Computed values

Task: estimate the r²SCAN+D3(BJ) result for C6H6N2O4S (Cc) (+2.25% shear strain between [001] and [010]) (remark: doubtful).
Answer: conduction-band effective mass 5.44 m0

Q: What does DFT (LDA) give for monoclinic In2Ge2O7 (C2/m) (at 9 GPa)?
A: The conduction-band effective mass is 0.26 m0.

Q: What does DFT-PBEsol give for rhombohedral Sn2RbAgO3 (R-3m) (remark: doubtful)?
A: The conduction-band effective mass is 0.80 m0.

Task: estimate the DFT (r2SCAN) result for rhombohedral WSc6O12 (R-3) (-2.4% biaxial strain in the (0001) plane) (remark: doubtful).
Answer: conduction-band effective mass 3.64 m0

Task: estimate the AM05 result for MgZn5Se2Te4 (P3m1).
Answer: conduction-band effective mass 0.11 m0

Task: estimate the DFT (r2SCAN) result for monoclinic Pb6SSe2Te3 (C2/m) (remark: doubtful).
Answer: conduction-band effective mass 0.15 m0

Task: estimate the DFT (r2SCAN) result for rhombohedral ordered MgMnS1.5Se0.5 (R3m) (remark: not the ground state; doubtful).
Answer: conduction-band effective mass 1.91 m0

Q: What does mBJ give for triclinic C18H10Cl2O2S2 (P-1) (at 3 GPa) (remark: doubtful)?
A: The conduction-band effective mass is 4.79 m0.

Task: estimate the DFT (LDA) result for C28H30O2S2 (P-1) (at 2 GPa).
Answer: conduction-band effective mass 1.43 m0

Task: estimate the MS2 result for SrGaSiH (P3m1) (+2.4% biaxial strain in the (10-10) plane, other dimensions held).
Answer: conduction-band effective mass 0.27 m0

Q: What does DFT (r2SCAN) give for cubic ZrCu3LiTe4 (P-43m)?
A: The conduction-band effective mass is 0.95 m0.

Q: What does PBEsol+D3(BJ) give for triclinic C22H15Br2O6P (P1) (remark: doubtful)?
A: The conduction-band effective mass is 4.81 m0.